Relaxed structures from a DFT study of Ni(CO)3 adsorbed on Ni(111)

They can include metastable forms and reference structures, such as a clean host or a free molecule. Learned potentials proposed many of the starting structures, and made any amorphous part.

A slab (C3Ni65O3, net moment 36.7 μB), relaxed in rev-vdW-DF2 with the first 32 atoms held:
71
Lattice="9.8909 0 0 -4.9455 8.5658 0 0 0 22.5" pbc="T T F"
Ni 0 0 6
Ni 2.473 0 6
Ni 4.946 0 6
Ni 7.418 0 6
Ni -1.236 2.141 6
Ni 1.236 2.141 6
Ni 3.709 2.141 6
Ni 6.182 2.141 6
Ni -2.473 4.283 6
Ni 0 4.283 6
Ni 2.473 4.283 6
Ni 4.946 4.283 6
Ni -3.709 6.424 6
Ni -1.236 6.424 6
Ni 1.236 6.424 6
Ni 3.709 6.424 6
Ni 0 1.428 8.019
Ni 2.473 1.428 8.019
Ni 4.946 1.428 8.019
Ni 7.418 1.428 8.019
Ni -1.236 3.569 8.019
Ni 1.236 3.569 8.019
Ni 3.709 3.569 8.019
Ni 6.182 3.569 8.019
Ni -2.473 5.71 8.019
Ni 0 5.71 8.019
Ni 2.473 5.71 8.019
Ni 4.946 5.71 8.019
Ni -3.709 7.852 8.019
Ni -1.236 7.852 8.019
Ni 1.236 7.852 8.019
Ni 3.709 7.852 8.019
Ni 1.251 0.715 10.037
Ni 3.716 0.724 10.034
Ni 6.181 0.712 10.033
Ni 8.665 0.711 10.028
Ni 2.485 2.843 10.023
Ni 0.009 2.856 10.03
Ni 7.422 2.853 10.025
Ni -1.223 4.991 10.043
Ni 1.238 4.993 10.019
Ni 3.731 4.986 10.028
Ni -2.463 7.137 10.029
Ni 0.002 7.143 10.026
Ni 2.483 7.126 10.029
Ni 4.955 7.135 10.03
Ni 4.946 2.86 10.056
Ni 6.179 4.984 10.055
Ni 6.228 2.128 12.016
Ni 8.643 2.114 12.025
Ni -2.434 4.277 12.023
Ni 2.455 4.314 11.99
Ni -3.688 6.445 12.02
Ni -1.224 6.398 12.018
Ni 3.717 6.426 12.031
Ni 1.235 6.456 12.013
Ni -4.938 8.558 12.026
Ni 2.486 8.552 12.024
Ni 1.205 2.136 12.084
Ni 3.732 2.123 12.134
Ni -0.005 4.278 12.142
Ni -2.469 8.557 12.083
Ni 0.011 8.555 12.091
Ni 5.007 4.293 12.175
C 1.272 3.578 13.322
C 3.713 0.659 13.409
Ni 3.521 3.809 14.025
C 5.302 4.22 13.992
O 1.652 3.572 14.506
O 3.708 0.641 14.598
O 6.074 4.339 14.877

A slab (C3Ni65O3, net moment 36.8 μB), relaxed in rev-vdW-DF2 with the first 32 atoms held:
71
Lattice="9.8909 0 0 -4.9455 8.5658 0 0 0 22.5" pbc="T T F"
Ni 0 0 6
Ni 2.473 0 6
Ni 4.946 0 6
Ni 7.418 0 6
Ni -1.236 2.141 6
Ni 1.236 2.141 6
Ni 3.709 2.141 6
Ni 6.182 2.141 6
Ni -2.473 4.283 6
Ni 0 4.283 6
Ni 2.473 4.283 6
Ni 4.946 4.283 6
Ni -3.709 6.424 6
Ni -1.236 6.424 6
Ni 1.236 6.424 6
Ni 3.709 6.424 6
Ni 0 1.428 8.019
Ni 2.473 1.428 8.019
Ni 4.946 1.428 8.019
Ni 7.418 1.428 8.019
Ni -1.236 3.569 8.019
Ni 1.236 3.569 8.019
Ni 3.709 3.569 8.019
Ni 6.182 3.569 8.019
Ni -2.473 5.71 8.019
Ni 0 5.71 8.019
Ni 2.473 5.71 8.019
Ni 4.946 5.71 8.019
Ni -3.709 7.852 8.019
Ni -1.236 7.852 8.019
Ni 1.236 7.852 8.019
Ni 3.709 7.852 8.019
Ni 1.252 0.705 10.045
Ni 3.721 0.696 10.023
Ni 6.182 0.706 10.045
Ni 8.653 0.705 10.036
Ni 4.949 2.845 10.02
Ni 0.004 2.856 10.019
Ni 2.468 2.856 10.008
Ni 7.428 2.855 10.018
Ni -1.24 4.996 10.038
Ni 1.241 5.006 10.034
Ni 3.725 4.982 10.044
Ni 6.183 4.987 10.049
Ni -2.464 7.139 10.04
Ni 0.004 7.147 10.049
Ni 2.477 7.131 10.029
Ni 4.952 7.133 10.028
Ni -1.194 2.123 12.015
Ni 3.626 2.142 11.973
Ni 1.203 2.155 12.014
Ni 6.275 2.155 12.013
Ni 0.005 4.286 12.021
Ni 2.471 4.288 12.019
Ni -3.702 6.444 12.03
Ni -1.248 6.391 12.023
Ni 3.744 6.398 12.022
Ni -4.935 8.553 12.027
Ni -2.457 4.289 12.126
Ni 4.955 4.26 12.141
Ni 1.241 6.417 12.096
Ni 2.494 8.547 12.09
Ni -2.456 8.556 12.129
Ni 4.961 0.013 12.226
C 3.625 0.824 13.454
C 6.25 3.59 13.46
C 1.355 7.76 13.454
Ni 4.893 2.28 13.924
O 1.433 7.74 14.635
O 3.546 0.903 14.68
O 6.315 3.573 14.692

A slab (C3Ni65O3, net moment 36.7 μB), relaxed in rev-vdW-DF2 with the first 32 atoms held:
71
Lattice="9.8909 0 0 -4.9455 8.5658 0 0 0 22.5" pbc="T T F"
Ni 0 0 6
Ni 2.473 0 6
Ni 4.946 0 6
Ni 7.418 0 6
Ni -1.236 2.141 6
Ni 1.236 2.141 6
Ni 3.709 2.141 6
Ni 6.182 2.141 6
Ni -2.473 4.283 6
Ni 0 4.283 6
Ni 2.473 4.283 6
Ni 4.946 4.283 6
Ni -3.709 6.424 6
Ni -1.236 6.424 6
Ni 1.236 6.424 6
Ni 3.709 6.424 6
Ni 0 1.428 8.019
Ni 2.473 1.428 8.019
Ni 4.946 1.428 8.019
Ni 7.418 1.428 8.019
Ni -1.236 3.569 8.019
Ni 1.236 3.569 8.019
Ni 3.709 3.569 8.019
Ni 6.182 3.569 8.019
Ni -2.473 5.71 8.019
Ni 0 5.71 8.019
Ni 2.473 5.71 8.019
Ni 4.946 5.71 8.019
Ni -3.709 7.852 8.019
Ni -1.236 7.852 8.019
Ni 1.236 7.852 8.019
Ni 3.709 7.852 8.019
Ni 1.247 0.711 10.033
Ni 3.71 0.719 10.036
Ni 6.184 0.709 10.028
Ni 8.667 0.713 10.019
Ni 0.011 2.851 10.028
Ni 2.474 2.865 10.038
Ni 4.943 2.855 10.033
Ni 7.424 2.861 10.04
Ni -1.236 4.995 10.018
Ni 1.239 4.985 10.031
Ni 6.186 4.99 10.036
Ni -0.004 7.132 10.03
Ni 2.492 7.136 10.006
Ni 4.946 7.122 10.046
Ni 3.702 4.989 10.058
Ni -2.459 7.128 10.051
Ni 4.946 0.007 12.025
Ni 7.44 0.037 12.014
Ni 6.182 2.137 12.025
Ni 8.659 2.1 12.017
Ni -0.043 4.221 12.019
Ni 4.987 4.276 12.024
Ni 6.164 6.429 12.031
Ni 1.296 6.503 11.968
Ni -2.464 8.536 12.027
Ni -4.937 8.556 12.024
Ni 1.248 2.126 12.084
Ni 3.717 2.146 12.092
Ni 7.412 4.277 12.116
Ni -1.22 6.422 12.131
Ni 3.717 6.414 12.143
Ni 2.464 4.285 12.225
C 2.493 2.725 13.451
C -1.309 4.962 13.457
C 2.405 5.851 13.454
Ni 0.479 5.541 13.916
O 2.472 2.644 14.632
O -1.334 4.892 14.687
O 2.352 5.942 14.681

A slab (C3Ni65O3, net moment 37.2 μB), relaxed in rev-vdW-DF2 with the first 32 atoms held:
71
Lattice="9.8909 0 0 -4.9455 8.5658 0 0 0 22.5" pbc="T T F"
Ni 0 0 6
Ni 2.473 0 6
Ni 4.946 0 6
Ni 7.418 0 6
Ni -1.236 2.141 6
Ni 1.236 2.141 6
Ni 3.709 2.141 6
Ni 6.182 2.141 6
Ni -2.473 4.283 6
Ni 0 4.283 6
Ni 2.473 4.283 6
Ni 4.946 4.283 6
Ni -3.709 6.424 6
Ni -1.236 6.424 6
Ni 1.236 6.424 6
Ni 3.709 6.424 6
Ni 0 1.428 8.019
Ni 2.473 1.428 8.019
Ni 4.946 1.428 8.019
Ni 7.418 1.428 8.019
Ni -1.236 3.569 8.019
Ni 1.236 3.569 8.019
Ni 3.709 3.569 8.019
Ni 6.182 3.569 8.019
Ni -2.473 5.71 8.019
Ni 0 5.71 8.019
Ni 2.473 5.71 8.019
Ni 4.946 5.71 8.019
Ni -3.709 7.852 8.019
Ni -1.236 7.852 8.019
Ni 1.236 7.852 8.019
Ni 3.709 7.852 8.019
Ni 3.715 0.711 10.027
Ni 8.658 0.694 10.016
Ni 2.475 2.847 10.036
Ni 4.956 2.846 10.043
Ni 0.017 2.85 9.998
Ni 7.404 2.853 10.015
Ni -1.24 4.981 10.039
Ni 1.246 4.994 10.021
Ni 3.72 4.998 10.033
Ni 6.189 4.994 10.038
Ni -2.468 7.134 10.028
Ni 0.008 7.139 10.028
Ni 2.48 7.143 10.029
Ni 1.23 0.702 10.054
Ni 6.196 0.726 10.067
Ni 4.956 7.148 10.052
Ni -1.199 2.143 11.932
Ni 3.697 2.125 12.016
Ni 0.023 4.299 12.014
Ni 2.483 4.279 12.015
Ni 4.943 4.299 12.024
Ni -3.671 6.412 12.028
Ni -1.225 6.409 12.028
Ni 1.227 6.403 12.019
Ni -2.444 8.533 12.029
Ni -0.001 8.542 12.024
Ni 1.282 2.128 12.109
Ni -2.451 4.27 12.077
Ni 3.729 6.41 12.076
Ni 2.469 8.535 12.114
Ni 6.146 2.146 12.169
Ni 0.007 0.008 12.272
C -0.009 1.663 13.349
C 3.601 7.666 13.464
C 5.871 2.615 13.938
Ni 7.695 2.492 13.996
O -0.388 1.938 14.497
O 3.508 7.646 14.645
O 5.095 2.791 14.813

A slab (C3Ni65O3, net moment 36.9 μB), relaxed in rev-vdW-DF2 with the first 32 atoms held:
71
Lattice="9.8909 0 0 -4.9455 8.5658 0 0 0 22.5" pbc="T T F"
Ni 0 0 6
Ni 2.473 0 6
Ni 4.946 0 6
Ni 7.418 0 6
Ni -1.236 2.141 6
Ni 1.236 2.141 6
Ni 3.709 2.141 6
Ni 6.182 2.141 6
Ni -2.473 4.283 6
Ni 0 4.283 6
Ni 2.473 4.283 6
Ni 4.946 4.283 6
Ni -3.709 6.424 6
Ni -1.236 6.424 6
Ni 1.236 6.424 6
Ni 3.709 6.424 6
Ni 0 1.428 8.019
Ni 2.473 1.428 8.019
Ni 4.946 1.428 8.019
Ni 7.418 1.428 8.019
Ni -1.236 3.569 8.019
Ni 1.236 3.569 8.019
Ni 3.709 3.569 8.019
Ni 6.182 3.569 8.019
Ni -2.473 5.71 8.019
Ni 0 5.71 8.019
Ni 2.473 5.71 8.019
Ni 4.946 5.71 8.019
Ni -3.709 7.852 8.019
Ni -1.236 7.852 8.019
Ni 1.236 7.852 8.019
Ni 3.709 7.852 8.019
Ni 3.706 0.7 10.037
Ni 6.185 0.714 10.033
Ni 8.673 0.712 10.047
Ni 2.479 2.842 10.032
Ni 4.947 2.843 10.036
Ni 0.009 2.852 10.035
Ni -1.229 4.988 10.02
Ni 1.235 4.986 10.04
Ni 3.719 4.991 10.029
Ni 6.195 4.987 10.028
Ni -2.458 7.138 10.03
Ni 0.005 7.139 10.029
Ni 2.473 7.14 10.019
Ni 4.942 7.147 10.006
Ni 1.251 0.701 10.057
Ni 7.427 2.863 10.05
Ni 6.212 2.148 12.025
Ni 8.667 2.109 12.031
Ni 1.23 2.164 12.023
Ni 2.486 4.268 12.026
Ni 4.951 4.266 12.026
Ni -1.15 6.403 12.022
Ni 1.28 6.433 12.015
Ni 3.676 6.41 12.013
Ni 6.095 6.42 11.967
Ni 2.485 8.563 12.024
Ni 4.962 0.002 12.086
Ni 3.712 2.133 12.09
Ni -2.469 4.282 12.131
Ni 0.016 4.263 12.116
Ni -4.928 8.561 12.141
Ni -2.462 8.541 12.224
C 3.82 0.786 13.45
C -1.164 4.929 13.459
C -3.784 7.709 13.455
Ni -2.558 6.189 13.916
O 3.894 0.809 14.63
O -1.089 4.94 14.689
O -3.838 7.617 14.682

A slab (C3Ni65O3, net moment 36.6 μB), relaxed in rev-vdW-DF2 with the first 32 atoms held:
71
Lattice="9.8909 0 0 -4.9455 8.5658 0 0 0 22.5" pbc="T T F"
Ni 0 0 6
Ni 2.473 0 6
Ni 4.946 0 6
Ni 7.418 0 6
Ni -1.236 2.141 6
Ni 1.236 2.141 6
Ni 3.709 2.141 6
Ni 6.182 2.141 6
Ni -2.473 4.283 6
Ni 0 4.283 6
Ni 2.473 4.283 6
Ni 4.946 4.283 6
Ni -3.709 6.424 6
Ni -1.236 6.424 6
Ni 1.236 6.424 6
Ni 3.709 6.424 6
Ni 0 1.428 8.019
Ni 2.473 1.428 8.019
Ni 4.946 1.428 8.019
Ni 7.418 1.428 8.019
Ni -1.236 3.569 8.019
Ni 1.236 3.569 8.019
Ni 3.709 3.569 8.019
Ni 6.182 3.569 8.019
Ni -2.473 5.71 8.019
Ni 0 5.71 8.019
Ni 2.473 5.71 8.019
Ni 4.946 5.71 8.019
Ni -3.709 7.852 8.019
Ni -1.236 7.852 8.019
Ni 1.236 7.852 8.019
Ni 3.709 7.852 8.019
Ni 1.239 0.695 10.026
Ni 3.71 0.706 10.042
Ni 6.188 0.71 10.03
Ni 8.664 0.718 10.036
Ni 2.48 2.849 10.011
Ni 0.003 2.852 10.011
Ni 4.943 2.851 10.036
Ni 7.423 2.859 10.043
Ni -1.242 5.003 10.026
Ni 1.244 4.995 10.009
Ni 3.73 4.999 10.026
Ni 0.01 7.127 10.036
Ni 2.485 7.133 10.042
Ni 6.203 4.99 10.053
Ni -2.472 7.149 10.051
Ni 4.942 7.122 10.051
Ni 7.428 0.023 12.029
Ni 1.235 2.104 12.015
Ni 6.165 2.123 12.028
Ni -0.011 4.304 12.01
Ni 2.516 4.281 12.012
Ni 4.992 4.266 12.025
Ni -3.702 6.418 12.039
Ni -1.237 6.459 12.024
Ni 0.032 8.544 12.029
Ni 4.925 8.534 12.025
Ni -1.234 2.138 12.099
Ni 3.721 2.129 12.1
Ni 1.253 6.423 12.094
Ni 2.478 0.003 12.176
Ni -2.453 4.274 12.176
Ni 3.711 6.412 12.179
C 2.433 1.486 13.389
C -1.14 3.575 13.386
C 2.442 5.626 13.386
Ni 1.241 3.568 13.919
O 2.325 1.764 14.571
O -0.832 3.532 14.566
O 2.253 5.384 14.567
